First-principles data

crystal & symmetry & case & functional & E_surf [J m⁻²] \\
\hline
Au3Sn4 & C2/m, no. 12 & (100) facet, film thickness 11.3 Å & SevenNet-l3i5 (machine-learned potential) & 0.5 \\